{"formula": "CaLa₂RuY", "sg": "P4/mmm, #123", "case": "fixed SrLa₂YRu cell", "xc": "r2SCAN", "mean distance to the nearest neighbour [Å]": 3.049, "mean distance from the Ca site to its 12 nearest neighbours [Å]": 3.990}
{"formula": "LaNbO₆Pb₂", "sg": "I4/m, #87", "case": "fixed Ba₂LaNbO₆ cell", "xc": "HSE06", "mean distance to the nearest neighbour [Å]": 2.177, "mean distance from the Pb site to its 8 nearest neighbours [Å]": 2.861}
{"formula": "LiLa2NbO6", "sg": "P21/c", "case": "+3% shear strain between [001] and [010]", "xc": "HSE06", "mean distance to the nearest neighbour [Å]": 2.076, "shortest distance from Li to its first shell of neighbours [Å]": 2.148, "longest distance from Li to its first shell of neighbours [Å]": 2.242}
{"formula": "AsInSSn", "sg": "R3m, #160", "case": "fixed InSbSnS cell", "xc": "r2SCAN", "mean distance to the nearest neighbour [Å]": 2.686, "mean distance from the As site to its 4 nearest neighbours [Å]": 2.825}
{"formula": "Au₃CdY₄", "sg": "P4/mmm, #123", "case": "fixed Y₄Au₃Zn cell", "xc": "r2SCAN", "mean distance to the nearest neighbour [Å]": 3.064, "mean distance from the Cd site to its 8 nearest neighbours [Å]": 3.186}
{"formula": "Ti2C", "sg": "Cmcm", "case": "on the lattice of Ti2O", "xc": "r2SCAN", "mean distance to the nearest neighbour [Å]": 2.030, "mean distance from the C site to its 6 nearest neighbours [Å]": 2.096}
{"formula": "Mo₄Ti", "sg": "R-3m, #166", "case": "fixed CrMo₄ cell", "xc": "r2SCAN", "mean distance to the nearest neighbour [Å]": 2.654, "mean distance from the Ti site to its 8 nearest neighbours [Å]": 2.699}
{"formula": "Ga4CN2O", "sg": "I-42m", "case": "on the lattice of Al4CN2O", "xc": "r2SCAN", "mean distance to the nearest neighbour [Å]": 1.900, "mean distance from the Ga site to its 4 nearest neighbours [Å]": 1.915}
{"formula": "Pt₂RhSc", "sg": "P4/mmm, #123", "case": "fixed ScRhAu₂ cell", "xc": "r2SCAN", "mean distance to the nearest neighbour [Å]": 2.799, "mean distance from the Pt site to its 12 nearest neighbours [Å]": 2.862}
{"formula": "Ca₃OSi", "sg": "Imma, #74", "case": "fixed Sr₃SiO cell", "xc": "PBEsol", "mean distance to the nearest neighbour [Å]": 2.652, "mean distance from the Ca site to its 2 nearest neighbours [Å]": 2.522}
{"formula": "Bi₄Ga₄InP", "sg": "R3m, #160", "case": "fixed InGa₄PSb₄ cell", "xc": "r2SCAN", "mean distance to the nearest neighbour [Å]": 2.605, "mean distance from the Bi site to its 4 nearest neighbours [Å]": 2.678}
{"formula": "LaZn₃", "sg": "Pmmn, #59", "case": "fixed LaAl₃ cell", "xc": "r2SCAN", "mean distance to the nearest neighbour [Å]": 2.798, "mean distance from the Zn site to its first shell of neighbours [Å]": 2.953}
{"formula": "ScZr3C", "sg": "Pm-3m", "case": "on the lattice of ScZr3O", "xc": "r2SCAN", "mean distance to the nearest neighbour [Å]": 2.464, "mean distance from the C site to its 6 nearest neighbours [Å]": 2.275}
{"formula": "MgSr2Zn", "sg": "Fm-3m", "case": "on the lattice of MgLa2Zn", "xc": "PBEsol", "mean distance to the nearest neighbour [Å]": 3.283, "mean distance from the Sr site to its 8 nearest neighbours [Å]": 3.283}
{"formula": "AgCdCuSe₄Si", "sg": "I-4, #82", "case": "+3.6% axial strain along [110] at fixed cross-section", "xc": "HSE06", "mean distance to the nearest neighbour [Å]": 2.425, "shortest distance from Cu to its first shell of neighbours [Å]": 2.475, "longest distance from Cu to its first shell of neighbours [Å]": 2.477}
{"formula": "Mo₂W", "sg": "Fd-3m, #227", "case": "fixed WCr₂ cell", "xc": "r2SCAN", "mean distance to the nearest neighbour [Å]": 2.529, "mean distance from the Mo site to its 6 nearest neighbours [Å]": 2.391}
{"formula": "calcium hexafluorotitanate", "sg": "Fm-3m, #225", "case": "+2% axial strain along [110] at fixed cross-section", "xc": "r2SCAN", "mean distance to the nearest neighbour [Å]": 1.921, "shortest distance from F to its first shell of neighbours [Å]": 1.871, "longest distance from F to its first shell of neighbours [Å]": 1.877}
{"formula": "NiTa", "sg": "P4/nmm, #129", "case": "(001) plane strained biaxially by +1.5%, remaining dimensions unchanged", "xc": "r2SCAN", "mean distance to the nearest neighbour [Å]": 2.595, "shortest distance from Ni to its first shell of neighbours [Å]": 2.595, "longest distance from Ni to its first shell of neighbours [Å]": 2.645}
{"formula": "L12 AlPt₃", "case": "-2.25% axial strain along [111] at fixed cross-section", "xc": "r2SCAN", "mean distance to the nearest neighbour [Å]": 2.709, "shortest distance from Pt to its first shell of neighbours [Å]": 2.709, "longest distance from Pt to its first shell of neighbours [Å]": 2.750}
{"formula": "CoO₂Pt delafossite", "case": "+4.5% shear, axes [1-100] and [11-20]", "xc": "r2SCAN", "mean distance to the nearest neighbour [Å]": 1.912, "shortest distance from O to its first shell of neighbours [Å]": 1.882, "longest distance from O to its first shell of neighbours [Å]": 1.999}
{"formula": "BiCdCs", "sg": "P4/nmm, #129", "case": "+3.6% shear, axes [100] and [001]", "xc": "r2SCAN", "mean distance to the nearest neighbour [Å]": 3.319, "shortest distance from Cd to its first shell of neighbours [Å]": 3.052, "longest distance from Cd to its first shell of neighbours [Å]": 3.085}
{"formula": "CaCu₄In", "sg": "F-43m, #216", "case": "+1.5% axial strain along [001] at fixed cross-section", "xc": "r2SCAN", "mean distance to the nearest neighbour [Å]": 2.672, "shortest distance from Cu to its first shell of neighbours [Å]": 2.517, "longest distance from Cu to its first shell of neighbours [Å]": 2.571}
{"formula": "Ti4RuPd", "sg": "P4/mmm", "case": "-3% biaxial strain in the (001) plane, other dimensions held", "xc": "r2SCAN", "mean distance to the nearest neighbour [Å]": 2.642, "shortest distance from Ru to its first shell of neighbours [Å]": 2.603, "longest distance from Ru to its first shell of neighbours [Å]": 2.603}
{"formula": "Ni3Pd", "sg": "Pm-3m", "case": "on the lattice of Ni3Fe", "xc": "r2SCAN", "mean distance to the nearest neighbour [Å]": 2.485, "mean distance from the Pd site to its 12 nearest neighbours [Å]": 2.485}